ZrSi2(010) grown on BAs(110) was studied in r²SCAN+rVV10 (remark: this method failed a lab check: work of separation), where its work of separation per unit area equals 2.28 J m-2. AlAs(110) grown on orthorhombic CsPbBr3(010) was studied in r²SCAN+rVV10, where its work of separation per unit area equals 0.622 J m-2, its d_min (film–substrate) equals 2.46 Å and its interfacial dipole equals 0.281 eV.